DFT results

| Formula | Symmetry | Functional | Remark | N(E) within ~0.2 eV of E_F [states/eV per atom] |
|---|---|---|---|---|
| V2TlS2 | I4/mmm | DFT (PBEsol) | doubtful | 0.189 |